Calculated properties

crystal & symmetry & theory & result \\
\hline
Mg7Al22O40 & Cm & DFT-HSE06 & calculated smallest valence-to-conduction band separation at the same k-point 5.60 eV \\
spinel magnesium thiochromite & - & r2SCANh & volume per atom 18.8 Å³ per atom \\
SrLa8Ir4 & C2/m & Ziman's formula (on r2SCAN's electron-phonon coupling, with PBEsol's spin-orbit correction) & phonon-limited TCR at 300 K (r2SCAN, including any SOC correction) 0.340 % per K \\
orthorhombic V$_2$TaC & #63 & the Boltzmann equation for a metal (r2SCAN, scaled by Ziman's formula, with PBEsol's spin-orbit correction) & Ziman resistivity ρ$_e$-ph at T = 77 K (r²SCAN plus SOC correction, if any) 1.29 μΩ·cm \\